Calculated properties

Crystal; System; Method; Remark; Result
alpha-GaN; Mn_{Ga}-O_{N} pair, charge 0, spin 5/2, about Cs symmetry; r²SCAN on HSE06 geometries; -; "spin population summed over all Ga atoms 0.11 electrons; spin population summed over all Mn atoms 4.50 electrons; spin population summed over all N atoms 0.31 electrons; spin population summed over all O atoms 0.07 electrons"
β-Ga2O3; S_{O} center, charge +3, spin 1/2, on the O site with 3 Ga at a mean 1.91 Å, about C1 symmetry; PBEsol on HSE06 geometries; this charge is never the stable one; "spin population summed over all Ga atoms 0.02 electrons; spin population summed over all O atoms 0.47 electrons; spin population summed over all S atoms 0.50 electrons"
zinc-blende GaP; Si_{Ga}-Si_{Ga} pair, charge +1, spin 1/2, about C2v symmetry; PBEsol on HSE06 geometries; -; "spin population summed over all Ga atoms 0.29 electrons; spin population summed over all P atoms 0.44 electrons; spin population summed over all Si atoms 0.28 electrons"